KTl3Cl4 [Cmmm]; r2SCAN+rVV10; electrons per atom (filled shells, K 3p): 6.0; band centre from the valence band top (filled shells, K 3p): -12.64 eV; electrons per atom (filled shells, Tl 6s): 1.9; band centre from the valence band top (filled shells, Tl 6s): -3.74 eV; electrons per atom (filled shells, Tl 6p): 0.8; electrons per atom (filled shells, Cl 3p): 5.5
Sn4AsTe2Se [P2/m]; r2SCAN+rVV10; electrons per atom (filled shells, Sn 5s): 1.8; band centre from the Fermi level (filled shells, Sn 5s): -6.27 eV; electrons per atom (filled shells, Sn 5p): 2.0; electrons per atom (filled shells, As 4s): 1.7; band centre from the Fermi level (filled shells, As 4s): -10.65 eV; electrons per atom (filled shells, As 4p): 3.6
Ca2Pd2Pt [Immm]; DFT-r2SCAN; electrons per atom (filled shells, Pd 4d): 9.5; band centre from the Fermi level (filled shells, Pd 4d): -2.90 eV; electrons per atom (filled shells, Pt 5d): 9.3; band centre from the Fermi level (filled shells, Pt 5d): -2.73 eV
K3GdGe3O8(OH)2 [Pnma]; DFT-r2SCAN; electrons per atom (filled shells, Ge 4s): 0.6; band centre from the valence band top (filled shells, Ge 4s): -6.75 eV; electrons per atom (filled shells, Ge 4p): 1.0; band centre from the valence band top (filled shells, Ge 4p): -3.57 eV; electrons per atom (filled shells, O 2p): 5.0; band centre from the valence band top (filled shells, O 2p): -1.91 eV
Sr3LaMn2W2O12 [P1]; r2SCAN+U; electrons per atom (filled shells, W 5d): 3.1; band centre from the valence band top (filled shells, W 5d): -5.95 eV; electrons per atom (filled shells, O 2p): 5.1; band centre from the valence band top (filled shells, O 2p): -4.37 eV
Ti2TaGaC2 [P6_3/mmc]; DFT-r2SCAN; electrons per atom (filled shells, Ti 3d): 2.8; band centre from the Fermi level (filled shells, Ti 3d): -2.73 eV; electrons per atom (filled shells, Ta 5d): 3.8; electrons per atom (filled shells, Ga 4s): 1.2; band centre from the Fermi level (filled shells, Ga 4s): -6.05 eV; electrons per atom (filled shells, Ga 4p): 2.3
ScCuIn [P-62m]; DFT-r2SCAN; electrons per atom (filled shells, In 5p): 2.7; band centre from the Fermi level (filled shells, In 5p): -2.77 eV
Na4ThNp3S8 [R-3m]; DFT-r2SCAN; electrons per atom (filled shells, Th 6d): 2.3; electrons per atom (filled shells, Th 5f): 0.6; band centre from the Fermi level (filled shells, Th 5f): -3.59 eV; electrons per atom (filled shells, Np 6d): 2.0; electrons per atom (filled shells, Np 5f): 4.2; band centre from the Fermi level (filled shells, Np 5f): -1.45 eV
KNa2TlF6 [R3]; DFT-r2SCAN; electrons per atom (filled shells, K 3p): 6.0; band centre from the valence band top (filled shells, K 3p): -9.22 eV; electrons per atom (filled shells, Tl 6s): 0.7; band centre from the valence band top (filled shells, Tl 6s): -4.07 eV; electrons per atom (filled shells, Tl 6p): 0.5; band centre from the valence band top (filled shells, Tl 6p): -1.95 eV
Ti3Co2Pd [P4/mmm]; DFT-r2SCAN; electrons per atom (filled shells, Ti 3d): 2.9; band centre from the Fermi level (filled shells, Ti 3d): -2.16 eV; electrons per atom (filled shells, Co 3d): 7.8; band centre from the Fermi level (filled shells, Co 3d): -2.62 eV; electrons per atom (filled shells, Pd 4d): 9.2; band centre from the Fermi level (filled shells, Pd 4d): -3.90 eV
ω-FeCu2Al7; DFT-r2SCAN; electrons per atom (filled shells, Fe 3d): 7.3; band centre from the Fermi level (filled shells, Fe 3d): -1.79 eV; electrons per atom (filled shells, Cu 3d): 9.7; band centre from the Fermi level (filled shells, Cu 3d): -4.29 eV; electrons per atom (filled shells, Al 3p): 2.2; band centre from the Fermi level (filled shells, Al 3p): -4.18 eV
TlBiI4 [C2/c]; r2SCAN+rVV10; electrons per atom (filled shells, Tl 6s): 2.0; band centre from the valence band top (filled shells, Tl 6s): -4.08 eV; electrons per atom (filled shells, Tl 6p): 1.0; electrons per atom (filled shells, Bi 6s): 2.0; band centre from the valence band top (filled shells, Bi 6s): -10.49 eV; electrons per atom (filled shells, Bi 6p): 2.3
BaPd3Zn2 [P6/mmm]; DFT-r2SCAN; electrons per atom (filled shells, Ba 5p): 6.0; band centre from the Fermi level (filled shells, Ba 5p): -13.70 eV; electrons per atom (filled shells, Pd 4d): 9.6; band centre from the Fermi level (filled shells, Pd 4d): -2.94 eV; electrons per atom (filled shells, Zn 3d): 10; band centre from the Fermi level (filled shells, Zn 3d): -7.37 eV
Ta3Al2Si4 [C2]; DFT-r2SCAN; electrons per atom (filled shells, Ta 5d): 4.3; band centre from the Fermi level (filled shells, Ta 5d): -2.35 eV; electrons per atom (filled shells, Al 3p): 2.1; band centre from the Fermi level (filled shells, Al 3p): -3.96 eV; electrons per atom (filled shells, Si 3p): 2.7; band centre from the Fermi level (filled shells, Si 3p): -3.71 eV
C4H6CdO2S4 [C2/c]; r2SCAN+rVV10; electrons per atom (filled shells, O 2p): 4.0; band centre from the valence band top (filled shells, O 2p): -5.58 eV; electrons per atom (filled shells, S 3p): 4.4; band centre from the valence band top (filled shells, S 3p): -2.33 eV
Sr3Au4Zn2Al2 [P-3m1]; DFT-r2SCAN; electrons per atom (filled shells, Au 5d): 9.8; band centre from the Fermi level (filled shells, Au 5d): -5.06 eV; electrons per atom (filled shells, Zn 3d): 10; band centre from the Fermi level (filled shells, Zn 3d): -7.62 eV; electrons per atom (filled shells, Al 3p): 2.3; band centre from the Fermi level (filled shells, Al 3p): -2.96 eV
C6H6Cl2CuN4 [P2_1]; r2SCAN+rVV10; electrons per atom (filled shells, H 1s): 0.6; band centre from the valence band top (filled shells, H 1s): -7.48 eV; electrons per atom (filled shells, Cl 3p): 5.6; band centre from the valence band top (filled shells, Cl 3p): -1.99 eV
Rb3BiPu2O9 [C2]; r2SCAN+U; electrons per atom (filled shells, Rb 4p): 5.9; band centre from the valence band top (filled shells, Rb 4p): -9.45 eV; electrons per atom (filled shells, Bi 6s): 1.7; band centre from the valence band top (filled shells, Bi 6s): -8.12 eV; electrons per atom (filled shells, Bi 6p): 1.4; band centre from the valence band top (filled shells, Bi 6p): -3.39 eV
La5Si3O13 [P6_3/m]; DFT-r2SCAN; electrons per atom (filled shells, O 2p): 4.9; band centre from the valence band top (filled shells, O 2p): -7.24 eV
MnGaAlO4 [Cmcm]; r2SCAN+U; electrons per atom (filled shells, Mn 3d): 5.2; band centre from the valence band top (filled shells, Mn 3d): -2.36 eV; electrons per atom (filled shells, Ga 4s): 0.5; band centre from the valence band top (filled shells, Ga 4s): -7.03 eV; electrons per atom (filled shells, Ga 4p): 0.8; band centre from the valence band top (filled shells, Ga 4p): -5.00 eV
SrAg4In6 [P-6m2]; DFT-r2SCAN; electrons per atom (filled shells, Ag 4d): 9.8; band centre from the Fermi level (filled shells, Ag 4d): -5.48 eV; electrons per atom (filled shells, In 5s): 1.3; band centre from the Fermi level (filled shells, In 5s): -5.44 eV; electrons per atom (filled shells, In 5p): 2.2; band centre from the Fermi level (filled shells, In 5p): -3.30 eV
LaPd7As2 [I4/mmm]; DFT-r2SCAN; electrons per atom (filled shells, As 4s): 1.6; band centre from the Fermi level (filled shells, As 4s): -12.19 eV; electrons per atom (filled shells, As 4p): 3.5; band centre from the Fermi level (filled shells, As 4p): -4.87 eV
Y3AlTe6 [Cmc21]; r2SCAN+rVV10; electrons per atom (filled shells, Y 4d): 1.8; electrons per atom (filled shells, Al 3p): 1.8; electrons per atom (filled shells, Te 5s): 1.7; band centre from the valence band top (filled shells, Te 5s): -10.66 eV; electrons per atom (filled shells, Te 5p): 4.6; band centre from the valence band top (filled shells, Te 5p): -2.17 eV
Y4GeSbSe2 [P2/m]; r2SCAN+rVV10; electrons per atom (filled shells, Y 4d): 2.0; electrons per atom (filled shells, Ge 4s): 1.4; band centre from the Fermi level (filled shells, Ge 4s): -8.36 eV; electrons per atom (filled shells, Ge 4p): 3.3; band centre from the Fermi level (filled shells, Ge 4p): -1.92 eV; electrons per atom (filled shells, Sb 5s): 1.5
C16H11ClN2O4 [P-1]; r2SCAN+rVV10; electrons per atom (filled shells, C 2p): 2.7; band centre from the valence band top (filled shells, C 2p): -4.64 eV; electrons per atom (filled shells, H 1s): 0.7; band centre from the valence band top (filled shells, H 1s): -5.66 eV; electrons per atom (filled shells, O 2p): 4.5; band centre from the valence band top (filled shells, O 2p): -3.43 eV
weberite-type Ag2NiGaF7; r2SCAN+U; electrons per atom (filled shells, Ga 4p): 0.5; band centre from the valence band top (filled shells, Ga 4p): -5.59 eV; electrons per atom (filled shells, F 2p): 5.6; band centre from the valence band top (filled shells, F 2p): -4.22 eV
NiVAsO6 [P-31c]; r2SCAN+U; electrons per atom (filled shells, Ni 3d): 8.2; band centre from the valence band top (filled shells, Ni 3d): -2.51 eV; electrons per atom (filled shells, V 3d): 2.8; band centre from the valence band top (filled shells, V 3d): -3.61 eV; electrons per atom (filled shells, As 4s): 0.6; band centre from the valence band top (filled shells, As 4s): -9.31 eV
β-iron(II) molybdate; r2SCAN+U; electrons per atom (filled shells, Fe 3d): 6.1; band centre from the valence band top (filled shells, Fe 3d): -3.55 eV; electrons per atom (filled shells, Mo 4d): 3.4; band centre from the valence band top (filled shells, Mo 4d): -5.78 eV; electrons per atom (filled shells, O 2p): 4.9; band centre from the valence band top (filled shells, O 2p): -4.32 eV
La3Pt5Si [Imma]; DFT-r2SCAN; electrons per atom (filled shells, La 5d): 2.1; band centre from the Fermi level (filled shells, La 5d): -2.94 eV; electrons per atom (filled shells, La 4f): 0.2; band centre from the Fermi level (filled shells, La 4f): -2.43 eV; electrons per atom (filled shells, Pt 5d): 9.0; band centre from the Fermi level (filled shells, Pt 5d): -3.24 eV
Sr2YbI6 [P-31m]; r2SCAN+rVV10; electrons per atom (filled shells, Yb 5d): 1.4; electrons per atom (filled shells, Yb 4f): 14; band centre from the valence band top (filled shells, Yb 4f): -0.03 eV; electrons per atom (filled shells, I 5p): 5.6; band centre from the valence band top (filled shells, I 5p): -4.18 eV
Sr6Bi3As [P2_1/c]; r2SCAN+rVV10; electrons per atom (filled shells, As 4p): 5.0; band centre from the valence band top (filled shells, As 4p): -1.29 eV
Pt3Sb2 [P-3m1]; DFT-r2SCAN; electrons per atom (filled shells, Pt 5d): 9.1; band centre from the Fermi level (filled shells, Pt 5d): -3.59 eV; electrons per atom (filled shells, Sb 5s): 1.7; band centre from the Fermi level (filled shells, Sb 5s): -10.04 eV; electrons per atom (filled shells, Sb 5p): 3.1; band centre from the Fermi level (filled shells, Sb 5p): -4.65 eV